Computed values

Task: estimate the r2SCAN on HSE06 geometries result for the silicon-aluminum pair (Si$_{Ge}$–Al$_{Ge}$) in α-quartz GeO$_2$ (P3$_1$21) (charge +1, spin 1, about C1 symmetry, nucleus: Si with 4 O at 1.60 to 1.70 Å, part of the defect, 4.53 Å from the atom with the most spin).
Answer: net spin on the atom (in its Voronoi cell) -0.016 electrons

Task: estimate the binary-encounter-Bethe (BEB) theory on G0W0 levels//ωB97X-D3(BJ) result for gaseous Mo(NtBu)2(NH2)2 (name: diamidobis(tert-butylimido)molybdenum) (remark: not checked against measurements).
Answer: peak total electron-impact ionization cross section 40.1 Å² and electron energy at the peak of the ionization cross section 72 eV

Task: estimate the r2SCAN molecular dynamics result for one impact of a neutral 15 eV Ar atom on dimerized Si(100) (2×1) with a single Br chemisorbed on every dimer atom (0° incidence, aimed 0.1 Å from the midpoint of the widest opening between the uppermost atoms, line of flight 1.90 Å from a Si atom lying 1.2 Å beneath the top and 0.15 Å from another Si atom lying 2.5 Å beneath the top, T$_{slab}$ = 0 K, depths below the topmost host atom (negative above)) (remark: one trajectory, not a mean).
Answer: depth of the projectile (at 781.5 fs) -5.55 Å

Q: What does r2SCAN+rVV10 with HSE06 band edges give for copper at an interstitial site in zincblende CdTe (F$\bar{4}$3m) (remark: a lower state may be missing)?
A: The highest stable charge is 1 e and the lowest stable charge is 0.00 e.

Task: estimate the transition-state theory on RPBE with PBEsol's prefactor result for a zinc adatom on hafnium (0001) (remark: the same calculation in r2SCAN+rVV10 missed its lab check on barriers; the slab's magnetism may be an artefact; only a scale, as the barrier is under 3 kT).
Answer: rate per path of hopping in the easiest direction (400 °C) 1.7e+11 s⁻¹

Q: What does HSE06-D3(BJ)//r2SCAN+rVV10 give for the etch step (*N)2SiCl2 + HF(g) → (*N)SiCl2F + *NH (HF breaking the Si-N back bond; once the site has reacted with 1 HCl; the site also has a dative bond to *NH2) on β-Si3N4(0001) with 6.0 Cl and 6.0 NH per nm² (1.50 nm² cell) (remark: not checked against measurements; includes the relief of any strain from the step before; other bonds change too)?
A: The reaction energy (from the separated reactants to the product) is -1.68 eV.

Task: estimate the HSE06 result for osmium at the gallium position in wurtzite GaN (P6$_3$mc) (ground-state structure at each charge state q) (remark: not checked against measurements).
Answer: transition level above valence band (+1/0) 2.88 eV, pressure coefficient of the transition level's height above the valence band (+1/0) 1 meV/GPa and pressure coefficient of the transition level's depth below the conduction band (+1/0) 37 meV/GPa

Q: What does HSE06-D3(BJ)//r2SCAN+rVV10 with a ωB97M-V cluster correction give for the reaction O-H* + O-Ti(OEt)3* → (O)2Ti(OEt)2* + EtOH (later ligand exchange; following O-H* + Ti(OEt)4 → O-Ti(OEt)3* + EtOH; the grafted Ti is bonded to one O of the surface) on OH-functionalized amorphous SiO$_2$ (4.1 groups/nm²) (slab area 1.45 nm² per cell) (remark: r2SCAN+rVV10 missed its lab check on barriers; may be largely strain; one patch of a glass that a learned potential made)?
A: The activation barrier is 0.79 eV, the reverse barrier (from the adsorbed products) is 0.67 eV and the overall barrier (largest rise from any state to a later one, desorption included) is 1.11 eV.